First-principles data

## ordered Hf0.25Zr0.5Ti0.25O2 [Pmm2, No. 25]
AM05 results
computed electronic band gap: 2.26 eV

## SnTe4Zr, two-dimensional (2D) nanosheet
DFT (LDA) results
computed electronic band gap: 0.00 eV

## ordered Mg0.4Zn0.6O [R3m, No. 160], -3% biaxial strain in the (10-10) plane
rigid-ion Morse (force field) results
mean atomic volume: 11.5 Å³/atom

## AlGa3N6Sc2 [P3m1, No. 156]
DFT-PBEsol results
mean atomic volume: 9.8 Å³/atom